DFT results

Task: estimate the DFT-r2SCAN result for Co2Al5 (space group P63/mmc, hexagonal).
Answer: mean Bader basin volume (Co) 27.7 Å³ and mean Bader basin volume (Al) 7.8 Å³

Task: estimate the DFT-r2SCAN result for ZrIrCu2 (space group I4/mmm, tetragonal).
Answer: formation energy -0.4 eV per atom

Q: What does DFT-r2SCAN give for CsCl-type MgO?
A: The nearest neighbours (Mg–O) is 2.27 Å.

Q: What does r2SCAN+U give for CrO(PO4) (space group P-1, triclinic)?
A: The formation energy is -2.1 eV per atom.

Q: What does DFT-r2SCAN give for LaMg2GeN (space group Cmcm, orthorhombic)?
A: The interband ε2 (0.5 eV) is 0.90, the interband ε2 (0.75 eV) is 1.6, the interband ε2 (1 eV) is 2.2, the interband ε2 (1.25 eV) is 4.4, the interband ε2 (1.5 eV) is 8.3 and the interband ε2 (2 eV) is 14.

Task: estimate the DFT-r2SCAN result for SrBi(BO3)2 (space group C2/c, monoclinic).
Answer: absorption of a small sphere in water (400 to 700 nm) 10 μm²/μm³ and absorption of a small sphere in water (700 to 1350 nm) 9.2 μm²/μm³

Task: estimate the DFT-r2SCAN result for Zr2Fe3Sn (space group P63/mmc, hexagonal).
Answer: states at the Fermi level 0.50 per eV per atom

Task: estimate the r2SCAN+U result for K2Co2PtO6 (space group C2/m, monoclinic).
Answer: hole mass (along b) 2.8 m_e, hole mass (at 3° from a) 3.4 m_e and hole mass (at 3° from the normal to the ab plane) 6.2 m_e